- tetragonal Li2GaAlGe2 (P-4m2, no. 115): GGA-PBE computed energy gap 0.00 eV
- CuO (P42/mmc): optB88-vdW computed energy gap 0.00 eV
- cubic AuAgCd2 (Fm-3m, no. 225): r²SCAN+D3(BJ) computed energy gap 0.00 eV
- monoclinic KH2PO3S (Cm, no. 8): rSCAN computed energy gap 5.27 eV
- monoclinic CuInCl4 (P2/m, no. 10): PBE+D3(BJ) computed energy gap 0.49 eV
- CuSbN2 (I-42d): GGA-PBE computed energy gap 0.00 eV
- tetragonal lutetium orthotantalate (P-4m2, no. 115), pressure: 3 GPa: PBE0@PBE computed energy gap 5.22 eV
- cubic Al3InP4 (P-43m, no. 215), (001) plane strained biaxially by -0.5%: B3LYP computed energy gap 3.11 eV
- tetragonal bismuth oxyselenide (I4/mmm, no. 139), (001) plane strained biaxially by -0.8%: GLLB-SC computed energy gap 1.84 eV
- monoclinic CdZnS2 (Cm, no. 8), uniaxial strain ε = -0.5% along [001]: HSE06@PBE computed energy gap 2.56 eV
- tetragonal BaB12Si (P4/mmm, no. 123): GGA-PBE (remark: doubtful: so small a gap may close between the k-points) computed energy gap 0.02 eV
- indium(II) sulfide, free-standing 2D crystal: revPBE computed energy gap 2.03 eV